Simulation summary

Q: What does SevenNet-l3i5 (machine-learned potential) give for BaBiSe2F (P4/nmm)?
A: The ΔHf is -1.77 eV per atom.

Q: What does r2SCAN meta-GGA give for Ni2SnSb (P-6m2)?
A: The ΔHf is -0.27 eV per atom.

Task: estimate the HSE06 hybrid DFT result for Pb6SSeTe4 (Cm).
Answer: ΔHf -0.49 eV per atom

Q: What does r2SCAN meta-GGA give for Pd5Bi (Cmme)?
A: The ΔHf is -0.19 eV per atom.